DFT results

At the r2SCAN+rVV10 level, the reaction TiCl4 → TiCl3* + Cl* (dissociative adsorption) on bare Pd(111) (1.05 nm² cell) (remark: r2SCAN+rVV10's magnetism here may be an artefact) shows a TS bond length of the Ti–Cl bond that is cleaved of 2.85 Å and a lower bound on the imaginary vibrational wavenumber of the transition state of 85 cm^-1.